First-principles data

Formula; System; Method; Remark; Result
a 3-atom Al cluster on bare rutile TiO2(110); lowest flat-lying form; r2SCAN+rVV10; "an atom lies within the surface; the lowest form lies wholly beneath the top layer; depends on the slab's thickness"; "minimum Al-Al interatomic distance in the cluster 2.88 Å; d_min(O_surf) 1.80 Å; Bader net charge on the supported cluster (positive = electron-deficient) 7.73 e; Σm_Hirshfeld over the cluster atoms (spin only) 0.0 μB; E_adh (vs. isolated cluster at its as-adsorbed geometry, positive if bound) 11.17 eV"
supported Al_6 cluster on NH2- and NH-covered β-Si3N4(10-10) (4.5 and 4.5 per nm², respectively); lowest flat-lying form; r2SCAN+rVV10; the flat form isn't level; "minimum Al-Al interatomic distance in the cluster 2.57 Å; d_min(N_surf) 2.00 Å; Bader net charge on the supported cluster (positive = electron-deficient) 0.39 e; Σm_Hirshfeld over the cluster atoms (spin only) 0.0 μB; E_adh (vs. isolated cluster at its as-adsorbed geometry, positive if bound) 3.36 eV"